1. AlB2-type MoB2, +1% [1-100] uniaxial strain, lateral dimensions fixed: hybrid DFT (HSE06) calculated band gap 0.00 eV [measured: unstrained MoB2 (hexagonal, P6/mmm): band gap 0 eV (metallic, no gap)]
2. Na2PbI4 (Imma), Imma order with 62% unlike pairs: B1WC calculated band gap 2.12 eV
3. 6H-SiC (P6_3mc), starting from the P63mc structure: GW (G0W0 from r2SCAN) calculated band gap 3.08 eV [measured: band gap 2.86 eV (6H, 300 K)]
4. Sr2SnPbO6 (C2/m): r2SCAN-L calculated band gap 1.16 eV